First-principles data

MGGAC gives YUO4 [No. 123] (remark: doubtful) a density of states within about 0.2 eV of the Fermi energy of 0.142 states/eV per atom and a spin polarization P close to the Fermi level of 100 %.
HSE06 hybrid DFT gives Ca3YPt4 [No. 139] (+1.5% uniaxial deformation along [001]) a density of states within about 0.2 eV of the Fermi energy of 0.267 states/eV per atom, an energy relative to the unstrained structure of 1.195 meV per atom and a tension-positive uniaxial stress of 1.284 GPa.